B2GP-PLYP-D3(BJ)//ωB97X-D3(BJ) gives the gas-phase dissociative electron attachment e⁻ + AlMe3(NH3) → AlMe2(NH3)⁻ + CH3 (remark: not checked against measurements) a thermochemical threshold energy at 0 K of 3.37 eV.
HISS gives interstitial H in amorphous InGaZnO4 (cooled at 3 K/ps) (mean over sites) (remark: a learned potential made the glass; not checked against measurements) a transition level below conduction band (+1/-1, counting only the hydride at -1) of -0.59 eV.
RPBE//rev-vdW-DF2 predicts that an acac adlayer on Al/Co-terminated CoAl(110) (0.91 nm² cell, acac: acetylacetonate) (remark: not checked against measurements; the surface itself rearranges) has a mean formation energy per adsorbate (3.3 per nm², against CH4(g), H2O(g) and H2(g)) of 6.52 eV.
r2SCAN+rVV10 predicts that an inhibitor layer of aniline (bound by aniline → C6H6N* + ½ H2) on (0001) face of ruthenium with atomic oxygen adsorbed in one of every four hcp hollows (2×2 periodicity) (1.76 nm² cell, 0.6 molecules per nm²) has a fraction of the surface covered by the molecules' van der Waals spheres of 0.17, a diameter of the widest opening of 10.2 Å and a mean height of the molecules' top atoms above the surface of 4.3 Å.
r2SCAN+rVV10 gives the reaction Hf(NMe2)4 → C8H23HfN4* + H* (by C-H scission; Hf(NMe2)4 = tetrakis(dimethylamido)hafnium) at a full inhibitor layer of pyridine (bound by pyridine → C5H4N* + ½ H2; 4.6 per nm²), less one molecule per cell, on clean Mo(110) (1.54 nm² cell) (remark: not checked against measurements) a transition-state energy (relative to the separated reactants) of 0.27 eV, an activation barrier (from the adsorbed state) of 0.99 eV, a shift of the transition-state energy by the inhibitor (inhibited less uninhibited surface, each at its best site) of 3.52 eV and a reaction energy (from the separated reactants to the adsorbed products) of -0.33 eV.
PBEsol ΔSCF on r2SCAN+rVV10 geometries predicts that a Hf atom (bonded to 4 I, and to 3 O of the surface) of intact adsorbed HfI4 on amorphous Al2O3 surface at a coverage of 7.2 OH per nm² (coverage 0.90 per nm²) (remark: its lab check passed, but had no case like this; one small patch, and a learned potential made the glass; the surface is metastable, as it has a lower form; its calibration, in a metal, may not carry over; a bond of the surface opens; less sure for a transition metal in a compound) has a core-level Hf 4f7/2 binding energy (from the vacuum level of the adsorbate-free surface, calibrated to one measured line) of 21.42 eV.
vdW-DF2 gives MoCl5 precursor or reactant on an unpassivated cubic TaN (100) surface, distorted (coverage 0.65 per nm², intact) (remark: the thin slab distorts; the surface is metastable, as it has a lower form) a shortest bond from adsorbate Mo to surface Ta of 2.77 Å.
LDA on r2SCAN+rVV10 geometries predicts that the 180° domain wall on (31-40) in wurtzite AlN (an IDB* with a kink every 3½ cells, whose step moves those kinks, at -1% biaxial strain across the polar axis) (remark: not checked against measurements) has a wall energy of 312 mJ/m² and a barrier for the whole wall to move one step of 158.6 mJ/m².
PBEsol + defect scattering theory gives Co substituting for Zr in an off-center position in zirconium disilicide in Cmcm (remark: not checked against measurements) a residual resistivity in the dilute limit (averaged over directions) of 77.8 μΩ cm per at.%.
r2SCAN+rVV10 gives adsorption system of H2O on hydroxylated HfO2(001) (monoclinic phase), 7.6 bridging OH nm^-2 (coverage 0.95 per nm², intact) a shortest bond from adsorbate O to surface Hf of 2.34 Å, a shortest hydrogen bond (O-H···O, from the adsorbate's H to the acceptor) of 2.16 Å and a largest change in O-H bond length on adsorption of 0.016 Å.
PBEsol gives Ag3/Cu(111) (unreacted with the surface) (remark: the same calculation in r2SCAN+rVV10 missed its lab check) an energy of the heaped or upright form less the flat-lying form of 0.95 eV.
r2SCAN predicts that the 14 non-hydroxyl O atoms (those within 4 Å of the defect) at interstitial H (charge -1; as a hydroxyl; nearest metals Ga at 2.4 Å, Zn at 2.6 Å, Zn at 2.6 Å, In at 2.8 Å and Ga at 2.9 Å) in amorphous In-Ga-Zn-O (In:Ga:Zn = 2:2:1) (remark: not checked against measurements; a learned potential made the glass; it may ionize in a larger cell; metals trap two of the electrons, and in HSE06 such forms are almost never as stable as charge +1; without the cell's charged background, about 0.2 eV higher per unit of positive charge) has a mean initial-state O 1s binding-energy shift (relative to the same atoms without the defect) of -0.01 eV.
HSE06+D3(BJ)//r2SCAN+rVV10 gives a single Pd adatom on Si(111), with one H on each top Si atom (remark: the same calculation in r2SCAN+rVV10 missed its lab check on metal adatoms; it lies within the top layers, so is no ordinary adatom) an adsorption energy from the free atom (negative if bound) of -3.043 eV.
r2SCAN gives a Ga atom (with a share of the trapped electrons; neighbours O at 1.87, 1.91 and 1.93 Å; nearest metal In at 2.68 Å; 1.56 Å from the defect) at an O vacancy holding one H (charge -1; as H on metal; the missing O was bonded to 3 In and 1 Ga; nearest metals Ga at 1.6 Å, In at 1.7 Å, In at 2.3 Å, In at 2.5 Å and Ga at 3.7 Å) in amorphous In-Ga-Zn oxide (In:Ga:Zn = 3:2:1) (remark: not checked against measurements; a learned potential made the glass; it may ionize in a larger cell; metals trap two of the electrons, and in HSE06 such forms are almost never as stable as charge +1; without the cell's charged background, about 0.2 eV higher per unit of positive charge; with the core hole its sign may differ) an initial-state Ga 1s binding-energy shift (relative to its element's mean in the defect-free film) of -0.33 eV and an initial-state Ga 1s binding-energy shift (relative to the same atom without the defect) of -0.30 eV.
HSE06 on r2SCAN geometries gives an O atom (bonded to 3 Ga at 1.86 to 2.09 Å) in Ga2O3 with an amorphous structure (defect-free, quenched sample 3) (remark: such values missed their lab check; a learned potential made the glass) a quadrupole coupling C_Q of ¹⁷O of 6.48 MHz.
rev-vdW-DF2//r2SCAN+rVV10 predicts that RuO4 adsorbed on a full inhibitor layer of acetylacetone (enol) (bound by Hacac + NH2* → C5H7O2* + NH3; 3.4 per nm²) on a-Si3N4 with an areal density of 4.3 per nm² for NH2 and 4.3 per nm² for NH (1.16 nm² cell) (remark: not checked against measurements; one patch of a glass that a learned potential made; the slab has a lower form) has a molecular adsorption energy (negative if bound) of -0.40 eV.
transition-state theory on r2SCAN+rVV10 predicts that the reaction H* + H* → H2(g) (recombinative desorption) at the two atoms of one dimer (Si-H and Si-H) on otherwise clean 2×1 surface of fully strained Si0.5Ge0.5(001) on Si, in-plane strain −2.0% (2.36 nm² cell) (remark: this method missed its lab check on barriers; one random arrangement of the alloy) has a log10 of the rate constant of crossing the barrier in s⁻¹ (400 °C) of -4.4, a log10 of the rate constant of crossing the barrier in s⁻¹ (600 °C) of -0.3, a log10 of the rate constant of crossing the barrier in s⁻¹ (800 °C) of 2.3 and a log10 of the rate constant of crossing the barrier in s⁻¹ (1000 °C) of 4.1.
rev-vdW-DF2 predicts that CH2CHCCH(ads) on Rh(211) (remark: this method missed its lab check) has an adsorption energy (negative if bound) of -3.92 eV and a formation energy (against CH4(g) and H2(g)) of 2.98 eV.
r2SCAN gives heavily doped Si (Fd-3m) with As substituting for 0.781% of the host atoms (3.9×10²⁰ cm⁻³) (periodic array of neutral dopants, at the undoped r2SCAN lattice, no spin-orbit coupling) (remark: not checked against measurements) a Fermi level above the conduction band edge of 0.156 eV.
r2SCAN predicts that a B atom occupying a Ge lattice site in alpha-quartz germania in P3_121 (charge -1) (remark: such values missed their lab check) has an initial-state O 1s binding-energy shift from the perfect crystal (mean over 2 atoms 3.6 Å from the defect's centre) of -0.74 eV and an initial-state O 1s binding-energy shift from the perfect crystal (one atom 3.9 Å from the defect's centre) of -0.68 eV.
HSE06 gives substitutional Sn on the Bi site in freestanding BiOCl monolayer (remark: not checked against measurements) a formation energy when neutral (from α-Sn and solid Bi) of 0.79 eV.
RPBE//rev-vdW-DF2 gives the reaction CF2O* → CFO* + F* on Ir(111) an energy of the transition state relative to the gas-phase reactant of 0.47 eV.
rev-vdW-DF2 predicts that the band of the bend of OH bonded to Si (mixed with the Si-O stretch of OH bonded to Si; one mode per cell) at the reacting site before the step O-HfCl3* + H2S → O-HfCl2(SH)* + HCl (earlier: HfCl4 binds at O-H and loses Cl as HCl) on α-cristobalite SiO2(101) with 4.9 single silanols per nm² (1.6 nm² cell) (remark: such values missed their lab check in r2SCAN+rVV10) has a harmonic wavenumber of 895 cm-1.
optB88-vdW//rev-vdW-DF2 gives atomic I adsorbed on Al-terminated θ-CuAl2(001) (remark: the same calculation in rev-vdW-DF2 missed its lab check) an adsorption energy (negative if bound) of -2.83 eV and a formation energy (against HI(g) and H2(g)) of -1.75 eV.